Computed values

| crystal | symmetry | theory | energy relative to the Ima2 order [meV/atom] |
|---|---|---|---|
| InGaSeTe | Fmmm | DFT (PBEsol) | 3.539 |